amorphous oxide with a metal composition of In:Ga:Zn = 2:1:1, In atom (neighbours O at 2.12, 2.18, 2.21 and 2.31 Å; H at 1.74 Å; nearest metal Ga at 3.02 Å; 1.74 Å from the defect) at an O vacancy with one H 2.1 Å away (charge -1; as H on metal; the missing O was bonded to 2 In and 1 Ga; the metals nearest to the vacant site are Ga at 1.5 Å, In at 1.7 Å, In at 2.3 Å, Ga at 3.8 Å and In at 3.9 Å) | DFT-r2SCAN (remark: not checked against measurements; a learned potential made the glass; metals trap two of the electrons, and in HSE06 such forms are almost never as stable as charge +1; without the cell's charged background, about 0.2 eV higher per unit of positive charge; with the core hole its sign may differ) | In 1s XPS binding energy shift (initial-state approximation) referenced to the mean of all In sites in the defect-free film 0.26 eV | initial-state In 1s core-level shift (CLS) from the same atom's binding energy in the pristine structure 0.16 eV
non-crystalline InGaZnO4, O atom (bonded to 3 In and 1 Ga; 3.61 Å from the defect) at an O vacancy with one H 2.3 Å away (charge -1; as H on metal; the missing O was bonded to 3 In and 1 Ga; the metals nearest to the vacant site are In at 1.9 Å, In at 1.9 Å, Ga at 2.1 Å, In at 2.6 Å and Ga at 3.6 Å) | DFT-r2SCAN (remark: such values missed their lab check; a learned potential made the glass; it may ionize in a larger cell; metals trap two of the electrons, and in HSE06 such forms are almost never as stable as charge +1) | nuclear quadrupole coupling constant C_Q of ¹⁷O -2.53 MHz | electric-field-gradient (EFG) asymmetry η 0.45
interstitial H near the interface of Al2O3 on Al0.25Ga0.75N(0001), 0.9 Å into the Al0.25Ga0.75N from interface 2, the N face, (000-1), of Al0.25Ga0.75N against Al2O3, bonded to 1 N at charge +1, bonded to 2 Al at charge -1 | DFT-HSE06 (remark: one site in one model; a metastable level; the H stays a proton, with its electrons on the stack's own atoms; its depth differs with its charge; this method missed its lab check; includes rebonding) | defect transition level above the valence band of Al0.25Ga0.75N for charge -1 → 0, without lattice relaxation after the transition 0.26 eV | lattice relaxation energy following the vertical -1 → 0 transition 1.67 eV | mass-weighted atomic displacement on charge capture or emission, ΔQ (0/-1) 7.3 amu^½ Å
gas-phase dissociative ionization e⁻ + GaH(NMe2) → GaH + NMe2⁺ (rearranged) + 2 e⁻ | B2GP-PLYP-D3(BJ)//ωB97X-D3(BJ) (remark: not checked against measurements) | thermodynamic threshold (T = 0 K) 7.47 eV
reaction Cu(iPr-amd)* → Cu(CH3CH(CH2)NC(CH3)NCH(CH3)CH3)* + H* on Al-terminated θ-CuAl2(001) precovered with 16.4 H per nm², 1.83 nm² cell, iPr-amd: N,N'-diisopropylacetamidinate | optB88-vdW//rev-vdW-DF2 (remark: the same calculation in rev-vdW-DF2 missed its lab check on clean surfaces' barriers; the surface itself rearranges; the layer rearranges into a higher form than its reference, and a lower one may exist; may include a further rebuilding of the surface; any barrier to entering the layer is left out) | transition-state energy referenced to the vapor-phase reactant -2.34 eV
amorphous oxide with a metal composition of In:Ga:Zn = 1:4:1, O atom (bonded to 1 In, 2 Ga and 1 Zn; 2.61 Å from the defect) at interstitial H (charge -1; as H on metal; nearest metals Zn at 1.8 Å, In at 1.9 Å, Ga at 2.9 Å, Zn at 2.9 Å and In at 3.1 Å) | LAK on r2SCAN geometries (remark: such values missed their lab check; a learned potential made the glass; usually not the lowest form at this charge) | nuclear quadrupole coupling constant C_Q of ¹⁷O 1.17 MHz
the reaction AlClF* → AlCl* + F* on Al-terminated D023-ZrAl3(110) | optB88-vdW//rev-vdW-DF2 (remark: this method puts whole depositions too far uphill) | reaction energy relative to isolated adsorbed species, without coadsorbate interactions 0.32 eV
zinc-blende BP (space group No. 216), Pd on the B site (PdB) | G0W0@r2SCAN + r2SCAN relaxation energies (remark: less sure for a partly filled d or f shell; a charge may not be stable; not converged with the cell's size; not checked against measurements) | (2+/+) CTL above the VBM 0.15 eV